[DFT-PBEsol] LaZnAl intermetallic (space group Pnma), (010)-oriented surface, d_slab = 9.3 Å: computed band gap = 0.00 eV
[HSE06+D3(BJ)] Sb3Se4 (space group R-3m), sheet, 2 layers: computed band gap = 0.00 eV
[DFT-r2SCAN] Ni3Cu4 (space group C2/m), (100) surface, 10.8 Å film: computed band gap = 0.00 eV
[HSE06+D3(BJ)] Mo₄NbSSe₉ (space group Cm): computed band gap = 0.00 eV
[DFT-r2SCAN] TlNiO₃ (thallium nickelate) (space group Pnma): computed band gap = 0.00 eV
[DFT-HSE06] Pt₇Ag₆ intermetallic (space group R3̄m), (101̄1)-oriented surface, d_slab = 13.5 Å: computed band gap = 0.00 eV
[WC] Sc₈FeRu₃Pd₄ intermetallic (space group I4/mmm): computed band gap = 0.00 eV
[DFT (LDA)] calcium tin selenide Ca₂SnSe₄ (space group Pbam) (remark: doubtful: the gap is so narrow that the bands may be crossed or inverted): computed band gap = 0.13 eV
[DFT-HSE06] AlZr₄C₂Sb (space group P6̄m2): computed band gap = 0.00 eV
[r2SCAN+rVV10] scandium rhodium silicide ScRh₂Si₂ (space group I4/mmm), (100)-oriented surface, d_slab = 5.9 Å: computed band gap = 0.00 eV
[DFT-HSE06] L10 VIr (space group P4/mmm), (101) surface, 13.1 Å film: computed band gap = 0.00 eV
[DFT-HSE06] NbRh intermetallic (space group Pmma), (110)-oriented surface, d_slab = 5.1 Å: computed band gap = 0.00 eV; vs experiment: bulk NbRh (phase not stated): band gap = 0 eV (a metal, no gap)
[DFT-HSE06] Na₃Sr₃Sb₂Bi, (101̄0)-cut slab, ~14 Å thick, indexed on the ordered crystal's axes: computed band gap = 0.87 eV
[PBEsol+DMFT] barium lanthanum nickel arsenide BaLaNi₂As₂ (space group P3̄m1), (112̄0)-oriented surface, d_slab = 4.1 Å: computed band gap = 0.00 eV
[HSEsol] Co₂PtNi₃ intermetallic (space group Amm2), (010)-oriented surface, d_slab = 3.9 Å: computed band gap = 0.00 eV
[PBEsol+DMFT] manganese aluminum oxide Mn₂AlO₆ (space group P3̄1m), (101̄0)-oriented surface, d_slab = 12.2 Å: computed band gap = 0.00 eV
[DFT-HSE06] nickel germanide Ni₃Ge₄ (space group C2/m), (001)-oriented surface, d_slab = 4.7 Å: computed band gap = 0.00 eV
[DFT-HSE06] CdAgCuSiTe₄ (space group C2): computed band gap = 1.18 eV
[DFT-HSE06] MgSc6Cu5 (space group Cmmm), (010) surface, 13.8 Å film: computed band gap = 0.00 eV
[SCAN+rVV10] RhPdZnGa intermetallic, (110)-cut slab, thickness of about 8 Å, with substitution of the outermost Ga by Cd: computed band gap = 0.00 eV
[DFT (LDA)] Sr₂PtSn₆ intermetallic (space group P3̄m1), (0001)-oriented surface, d_slab = 12.0 Å: computed band gap = 0.00 eV
[DFT-PBEsol] CrP₂ (chromium diphosphide) (space group C2/m), (100)-oriented surface, d_slab = 7.1 Å: computed band gap = 0.00 eV
[DFT-HSE06] Al₂Ga₂InB₃P₈ (space group P2): computed band gap = 1.41 eV
[DFT-HSE06] CuSnSbSe3 (space group P21/m), (001) surface, 8.7 Å film: computed band gap = 0.96 eV
[GW (G0W0 from r2SCAN)] ordered K₀.₂₅Na₁.₇₅O (space group Imm2): computed band gap = 2.41 eV
[BEEF-vdW] NiS₆F₂ (space group P1̄): computed band gap = 0.80 eV
[HISS] RhPd₄Zn₅ intermetallic (space group P4/mmm), (101)-oriented surface, d_slab = 8.9 Å: computed band gap = 0.00 eV
[r2SCAN+SOC] lanthanum gold germanide La₂AuGe (space group P4/mmm), (110)-oriented surface, d_slab = 10.3 Å: computed band gap = 0.00 eV
[HSE12] ordered Cd₀.₂₅Hg₀.₂₅Zn₀.₅Te (space group Cm): computed band gap = 1.55 eV
[DFT-HSE06] lithium copper zirconium telluride LiCu₃ZrTe₄ (space group P4̄3m): computed band gap = 2.14 eV
[HISS] Ni3Sb (space group I4/mmm), (100) surface, 5.5 Å film: computed band gap = 0.00 eV
[GW (G0W0 from r2SCAN)] ordered HfS₁.₅Se₀.₅ (space group Pm): computed band gap = 1.71 eV